{"formula": "loss of CO from Ir(CO)3(NO) to give Ir(CO)2(NO) in the gas phase", "xc": "PBE0-D3(BJ)//ωB97X-D3(BJ)", "remark": "not checked against measurements", "bond dissociation energy at 0 K [eV]": 1.49}
{"formula": "the gas-phase dissociation Si(NH2)(OMe)2 → Si(NH2)(OMe) + OCH3", "xc": "B2GP-PLYP-D3(BJ)//ωB97X-D3(BJ)", "remark": "not checked against measurements", "bond dissociation energy at 0 K [eV]": 2.82}